Simulation summary

## VMg<sub>4</sub>O<sub>5</sub>(001) slab (space group #87), on: anion, u: V 0
r²SCAN+U with 0 eV on V results
adsorption energy of H on an anion: 1.66 eV

## LaV3O9 (space group P21/m), (111) surface
r²SCAN results
adsorption energy of H on an anion: -0.59 eV

## Mo<sub>2</sub>V<sub>2</sub>O<sub>11</sub>(0001) slab (space group #166)
r²SCAN+U results
adsorption energy of H on an anion: -1.04 eV

## zircon-type VLuO<sub>4</sub>(100) slab, on: anion
r²SCAN results
adsorption energy of H on an anion: 0.19 eV